Li3Pt7 (space group C2/m)
functional: LDA
remark: doubtful: it includes the strain energy of another functional's geometry
formation enthalpy: -0.41 eV per atom

Co2FeMnPt8 (space group P-31m)
functional: PBEsol
formation enthalpy: -0.09 eV per atom

GaMn2Zn5 (space group Pbam)
functional: HSE06
calculated E_gap: 0.00 eV

ordered Cd0.625Hg0.375S (space group P3m1), 25% unlike-species pairs, P3m1 ordering
functional: LDA
formation enthalpy: -0.51 eV per atom

ordered Ba2GeN2BrI0.5Cl0.5 (space group P1)
functional: SCAN
remark: doubtful
hole conductivity effective mass (directional harmonic mean): 2.873 m0

CFeGaV (space group P-3m1)
functional: PBEsol
V/N: 11.0 A^3/atom

C2Cl3N (space group Cmc2_1), 3 GPa
functional: TASK
hole conductivity effective mass (directional harmonic mean): 1.957 m0

BaO6PbSn2 (space group Amm2), (001) plane strained biaxially by +0.5%
functional: r2SCAN
unit-cell parameter a: 4.149 Å
b: 8.297 Å
unit-cell parameter c: 8.175 Å
crystallographic density Dx: 8.001 g/cm³
nearest-neighbor distance averaged over all atoms: 2.178 Å
shortest Ba nearest-neighbour distance: 2.815 Å